Simulation summary

When the gas-phase ion-pair formation e⁻ + AsHMe2 → AsMe2⁺ + H⁻ + e⁻ is calculated with CCSD(T)//ωB97X-D3(BJ) (remark: not checked against measurements), the thermodynamic threshold energy at 0 K is 10.20 eV. We ran ωB97M-V//ωB97X-D3(BJ) on the gas-phase dissociative ionization e⁻ + MoCp(allyl)(CO) → Mo(allyl)(CO) + Cp⁺ + 2 e⁻ (remark: not checked against measurements; a ground state's spin is unsure) and found that its thermodynamic threshold energy at 0 K is 12.94 eV. We ran ωB97M-V//ωB97X-D3(BJ) on the ionizing collision of an electron with a free MoCl2Br3 molecule producing MoCl2Br2 + Br⁺ + 2e (remark: not checked against measurements) and found that its thermodynamic threshold energy at 0 K is 12.68 eV. When the dissociative attachment process e + CF3OCHF2 → H⁻ + CF3OCF2 in the gas phase (parent molecule: difluoromethyl trifluoromethyl ether) is calculated with CCSD(T)//ωB97X-D3(BJ) (remark: not checked against measurements), the thermodynamic threshold energy at 0 K is 3.75 eV.